Simulation summary

Crystal & Space group & Case & observed & Functional & Remark & γ$_{surf}$ [J m⁻²] \\
\hline
fluorite CdF$_2$ & - & (111) surface, 15.8 Å film & - & GGA-PBEsol & doubtful: it includes the strain energy of another functional's geometry & 0.4 \\
BGaSb$_2$ & R3m, rhombohedral & (11-20) surface, 4.0 Å film & - & PET-OMAD-S (machine-learned potential) & - & 0.5 \\
BeFeNiSi & F-43m, cubic & (110) surface, 5.7 Å film & - & GGA-PBE & doubtful: it includes the strain energy of another functional's geometry & 2.4 \\
layered LiMoO$_2$ & R-3m, rhombohedral & (11-20) surface, 4.1 Å film & - & DFT-LDA & doubtful: it includes the strain energy of another functional's geometry & 2.3 \\
α-O$_4$Sr$_2$V & I4/mmm, tetragonal & (001) surface, 19.1 Å film & - & GGA-PBEsol & doubtful: it includes the strain energy of another functional's geometry & 0.7 \\
CoO$_4$SrY & I4mm, tetragonal & (100) surface, 7.4 Å film & - & MACE-MPA-0 (machine-learned potential) & - & 0.8 \\
HfGe2 & Cmcm & (001) surface, 5.6 Å film & - & PET-OMAD-S (machine-learned potential) & - & 1.5 \\
Ni2GeSi & P21/m & (010) surface, 5.1 Å film & - & GGA-PBEsol & doubtful: it includes the strain energy of another functional's geometry & 2.0 \\
RuFe2Ni & P4/mmm & (110) surface, 8.4 Å film & - & GGA-PBE & - & 2.0 \\
Cu & - & (110) surface, 6.3 Å film & Cu (Fm-3m): mean surface energy = 1.75 J/m² (in ultra high vacuum or helium) & DFT-LDA & doubtful: it includes the strain energy of another functional's geometry & 2.3 \\
ordered In$_{0.4}$Ga$_{0.6}$As & R3m, rhombohedral & (11-20) surface, 8.3 Å film & - & MACE-MPA-0 (machine-learned potential) & - & 0.5 \\
α-GeTe & - & (11-20) surface, 16.9 Å film & - & DFT-LDA & doubtful: it includes the strain energy of another functional's geometry & 0.5 \\